Computed values

compound  case  method  remark  mean ICOHP of the intact back bonds to Al before the modification (surface Al bonded to 1 I of the added atoms) [eV]  mean ICOHP of the intact back bonds to Al after the modification (surface Al bonded to 1 I of the added atoms) [eV]
I adsorbed on clean Al(111), coverage 10.9 nm⁻²  simulation cell with a 0.83 nm² cross-section parallel to the surface  r2SCAN+rVV10  a rebuilt layer, which a real surface needn't reach; from a provisional projection  -1.85  -2.10